Computed values

1. cyclo[C(CCH)CHCHCHCHCH] adsorbed on Mo(110) precovered with 10.7 O per nm², in-plane cell area 1.12 nm²: rev-vdW-DF2 (remark: the layer rearranges into a higher form than its reference, and a lower one may exist; the layer has a lower arrangement that the search missed) shortest bond from adsorbate C to surface Mo 2.11 Å, longest C-C bond length within the adsorbate 1.47 Å
2. a 5-atom W cluster on bare θ-TaN(0001), ending in Ta, lowest form found, unreacted with the surface: RPBE (remark: the same calculation in r2SCAN+rVV10 missed its lab check; a larger cell may hold a lower, longer shape) binding energy per atom against isolated adatoms (positive if bound) 0.59 eV, energy to detach one atom as an isolated adatom 0.37 eV, energy per atom relative to the bulk metal 1.07 eV, binding energy per atom against free atoms (positive if bound) 6.58 eV, energy to split into adsorbed clusters of 3 and 2 atoms 0.71 eV
3. α-cristobalite SiO2(101) with 4.9 Q3 silanols (single Si-OH) per nm², reaction O-H* + AlMe2Cl → O-AlMeCl* + CH4 (first ligand exchange), A = 1.63 nm² per surface cell: rev-vdW-DF2//r2SCAN+rVV10 (remark: not checked against measurements) adsorption energy before reaction (negative if bound) -1.27 eV, reaction energy (from the separated reactants to the separated products) -2.61 eV, reaction energy (from the separated reactants to the adsorbed products, before desorption) -2.75 eV, desorption energy of the gaseous product 0.14 eV
4. monoclinic hafnium oxide, hydrogen at an interstitial site (H_{i}), q = +1, defect density 1×10²⁰ cm⁻³, without phonon-carrier scattering, orientational average: HSE06 (partly with r2SCAN force constants) + T-matrix and Boltzmann transport (remark: the same calculation in r2SCAN missed its lab check on dopants that give free carriers; the defect's scattering is probably a little low; the host's anharmonic force constants fit less well than usual) lattice thermal conductivity at 300 K (with only the defect's force-constant change, as if it had no mass) 12.5 W/(m K)
5. low-density amorphous InGaZnO4 (5.24 g/cm³), In atom (bonded to 6 O at 2.04 to 2.43 Å), defect-free, melt-quenched sample 7: DFT-r2SCAN (remark: such values missed their lab check, which had only other elements; a learned potential made the glass; the sign means little, as η is near 1) quadrupole coupling C_Q of ¹¹⁵In 194 MHz, field-gradient asymmetry η 0.98
6. step in which adsorbed H2O and adsorbed I react to give adsorbed HI and adsorbed OH on Rh(111): optB88-vdW//rev-vdW-DF2 (remark: not checked against measurements) reaction energy (each species adsorbed separately) 1.94 eV
7. (2×1) Si(100) with H on every dimer atom, one each, etch step (*Ge)2(*SiH)SiF + HF(g) → (*Ge)2SiF2 + *SiH2 (HF breaking the Si-Si dimer bond; Ge in place of two of the site's Si neighbours), surface area of 1.18 nm² per cell: ωB97M-V//r2SCAN+rVV10 (remark: r2SCAN+rVV10 missed its lab check on barriers) activation barrier (from the adsorbed state) 1.62 eV, transition-state energy (relative to the separated reactants) 1.26 eV, reverse barrier 2.91 eV
8. initially bare Ge(100), with buckled dimers (p(2×2)), after adsorbing 4.7 H per nm², reaction H(g) → H(surface), 1.28 nm² cell: RPBE//r2SCAN+rVV10 (remark: r2SCAN+rVV10 missed its lab check on metals) mean reaction energy (from zero up to this coverage) -2.66 eV
9. Lu-doped wurtzite GaN with Lu on 16.7% of cation sites, (0001)-oriented film at -3% biaxial strain, single Ga40Lu8N48 special quasirandom structure, monodomain: DFT-PBEsol (remark: not checked against measurements) elastic constant C11 319 GPa, elastic constant C12 159 GPa, elastic constant C13 122 GPa, elastic constant C33 341 GPa, elastic constant C44 64 GPa
10. hexagonal ruthenium (P6_3/mmc, hexagonal), Ta solute–vacancy exchange jump into a neighboring Ru site, jump vector (1, 1, 0) in fractional coordinates, jump length 2.7 Å: RPBE (remark: not checked against measurements) energy barrier 1.50 eV
11. bare W(110) vs. a-HfO2 (6.7 OH/nm²), initial uptake of tetrakis(dimethylamido)hafnium after the inhibitor pyrrole (100 Pa; a layer with a one-molecule gap in each cell wherever it stays), precursor pressure of 10 Pa: transition-state theory on r2SCAN+rVV10 (no better than guessing on published processes) (remark: this method missed its lab check on sticking probabilities; first steps on ideal surfaces, not a film's selectivity; one patch of a glass that a learned potential made; this approach missed its lab check on selectivity; uptake on HfO2 is rough; uptake on W(110) may be too low) log10 of the uptake rate on W(110) over that on HfO2 (150 °C) 0.0
12. hydroxylated beta-Ga2O3 (010) surface with 5.8 terminal and 5.8 bridging OH groups per square nanometre, reaction OH* + EtSH → SEt* + H2O (surface group's replacement), A = 1.37 nm² per surface cell: rev-vdW-DF2//r2SCAN+rVV10 (remark: not checked against measurements) adsorption energy before reaction (negative if bound) -0.69 eV, reaction energy (from the separated reactants to the separated products) -0.22 eV, reaction energy (from the separated reactants to the separated products, at the best site found) -0.30 eV, reaction energy (from the separated reactants to the adsorbed products, before desorption) -0.67 eV, desorption energy of the gaseous product 0.45 eV
13. zinc-blende InP (F-43m), Ge on In's site, in the growth that favours it most, with chemical potentials relative to the elements of -0.04 eV for Ge and -0.71 eV for In: r2SCAN+rVV10 with HSE06 band edges (remark: not checked against measurements) formation energy with Fermi level at valence band top (charge +1) -0.56 eV, formation energy with Fermi level in mid gap 0.15 eV
14. an O vacancy in amorphous In-Ga-Zn oxide (In:Ga:Zn = 5:1:6), 162-atom sample no. 1: HSE06 + transition-state theory with r2SCAN prefactors (remark: a learned potential made the glass; not checked against measurements; the highest saddle's energy is only estimated) activation energy of the defect's diffusivity (charge +2, 100 to 400 °C) 1.18 eV, log10 of the diffusivity's Arrhenius prefactor in cm²/s (charge +2, 100 to 400 °C) -1.4
15. (-111)-oriented monoclinic ZrO2 after surface hydroxylation (4.5 × 10¹⁴ OH/cm² in bridging sites), surface Zr atom (bonded to 6 O, and to O of the adsorbate; 1.5 Å below the adsorbate-free surface's top heavy atom; one of 2 alike) beside reacted hexafluoroacetylacetone (enol) (split into C5HF6O2 (on Zr) and H (on O)), coverage 0.75 × 10¹⁴ cm⁻²: PBEsol ΔSCF on r2SCAN+rVV10 geometries (remark: its lab check passed, but had no case like this; other products may be lower; less sure for a transition metal in a compound) core-level Zr 3d5/2 binding-energy shift (relative to the substrate's own line) 0.09 eV
16. cubic nickel monoaluminide (Pm-3m, cubic), substitutional phosphorus on the nickel site (PNi): r2SCAN + defect scattering theory (remark: not checked against measurements) residual resistivity in the dilute limit 8.28 μΩ cm per at.%
17. biaxially strained (+3.0%) clean Si(001)-(2×1), reaction Sb (second layer) + Si (top layer) → Sb (top layer) + Si (second layer) (direct exchange between the top two layers; the two bonded atoms swap places directly, with no adatom or vacancy to help), A = 2.51 nm² per surface cell: transition-state theory on r2SCAN+rVV10 (remark: not checked against measurements; a bare dimer is flat rather than buckled in some state; its electronic state is in doubt; on this stretched face a flat dimer may be lower) log10 of the rate constant of crossing the barrier in s⁻¹ (400 °C) 7.2, log10 of the rate constant of crossing the barrier in s⁻¹ (600 °C) 8.6, log10 of the rate constant of crossing the barrier in s⁻¹ (800 °C) 9.4, log10 of the rate constant of crossing the barrier in s⁻¹ (1000 °C) 10.0
18. the gas-phase dissociative electron attachment e⁻ + N2H4 → N2H3 + H⁻, parent molecule: hydrazine: B2GP-PLYP-D3(BJ)//ωB97X-D3(BJ) (remark: not checked against measurements) thermochemical threshold energy at 0 K 2.85 eV
19. cleavage of the Mo(CO)4(PH3)–CO bond in gas-phase Mo(CO)5(PH3): r2SCAN-D4//ωB97X-D3(BJ) (remark: not checked against measurements) bond dissociation energy at 0 K 1.78 eV
20. Se–Bi pair (neutral atoms, isolated), lowest state identified, atoms colliding head-on, vs. initial relative kinetic energy: scalar-relativistic CCSD(T) (remark: not checked against measurements; lacks spin-orbit coupling, which matters here) distance of closest approach (at 1 eV) 1.958 Å, distance of closest approach (at 3 eV) 1.880 Å, distance of closest approach (at 10 eV) 1.716 Å, distance of closest approach (at 30 eV) 1.495 Å, distance of closest approach (at 100 eV) 1.210 Å
21. LaF3(0001), reaction La(py)2* + 3 F* → La vacancy + LaF3(py)2(g) (py = pyridine) at a top La atom (originally bonded to 9 F), surface area of 1.33 nm² per cell: r2SCAN+rVV10 (remark: not checked against measurements; a state may be metastable) desorption energy of the etch product 5.24 eV
22. the gas-phase reaction GeMe3(OiPr) → GeMe3 + OiPr: a collision-limit estimate on ωB97M(2)//PBE0-D3(BJ) (remark: not checked against measurements) log10 of an upper bound on the high-pressure rate constant in s⁻¹ (200 °C) -25.3, log10 of an upper bound on the high-pressure rate constant in s⁻¹ (300 °C) -17.5, log10 of an upper bound on the high-pressure rate constant in s⁻¹ (400 °C) -12.0
23. amorphous ternary oxide containing indium and zinc in a mole ratio of 1 to 5, O atom (bonded to 1 In and 3 Zn; 3.06 Å from the defect) at interstitial H (charge +1; as a hydroxyl; nearest metals Zn at 2.5 Å, Zn at 2.5 Å, Zn at 2.6 Å, Zn at 2.7 Å and Zn at 2.8 Å): HSE06 on r2SCAN geometries (remark: such values missed their lab check; a learned potential made the glass; includes a lasting rearrangement of the glass; the sign means little, as η is near 1) quadrupole coupling C_Q of ¹⁷O 3.25 MHz
24. Cu (111), bare, reaction [C4H9S]* + MoO2Cl2 → Cl* + [C4H9S]MoO2Cl at a full inhibitor layer of butanethiol (bound by BuSH → C4H9S* + ½ H2; 6.1 per nm²), less one molecule per cell,, A = 1.48 nm² per cell: optB88-vdW//r2SCAN+rVV10 (remark: not checked against measurements; the top may be a constrained point on the way into the layer) transition-state energy (relative to the separated reactants) -0.68 eV